First-principles data

LDA predicts that aluminum replacing titanium (Al_Ti) in TiGeO4 (#30) (1 of 4 replaced) has a cell spin magnetic moment of 0.961 μ_B and a maximum spin magnetic moment on a single atom of 0.193 μ_B.

rSCAN gives silicon replacing phosphorus (Si_P) (next to 1 Al and 3 In) in In3AlP3As (#156) (16.7% Si doping) (remark: doubtful) a cell spin magnetic moment of 0.094 μ_B and a maximum spin magnetic moment on a single atom of 0.025 μ_B.

LDA predicts that a neutral Cu interstitial in hexagonal Na3Sb (P63/mmc) (24-atom cell) (remark: doubtful) has a cell spin magnetic moment of 0.000 μ_B and a maximum spin magnetic moment on a single atom of 0.000 μ_B.

r2SCAN0 predicts that niobium replacing hafnium (Nb_Hf) (site 1 of 2) in Hf2ZrSSe5 (#156) (1 of 14 replaced) has a cell spin magnetic moment of 1 μ_B and a maximum spin magnetic moment on a single atom of 0.626 μ_B.

GGA-PBEsol gives neutral interstitial oxygen (O_i) in CaFeP2O7 (#2) (44-atom simulation cell) a cell spin magnetic moment of 18 μ_B and a maximum spin magnetic moment on a single atom of 3.586 μ_B.

WC predicts that Cd substituting for Ga in GaAl3O6 (R3) (1 in 4) has a cell spin magnetic moment of 1 μ_B and a maximum spin magnetic moment on a single atom of 0.102 μ_B.

PW91 predicts that tungsten replacing tantalum (W_Ta) (site 2 of 2) in KLiTa2O6 (#146) (1 of 8 replaced) (remark: doubtful) has a cell spin magnetic moment of 0.333 μ_B and a maximum spin magnetic moment on a single atom of 0.144 μ_B.

rev-vdW-DF2 predicts that titanium replacing bismuth (Ti_Bi) in GeBiSbSe4 (#160) (1 of 4 replaced) has a cell spin magnetic moment of 0.979 μ_B and a maximum spin magnetic moment on a single atom of 0.679 μ_B.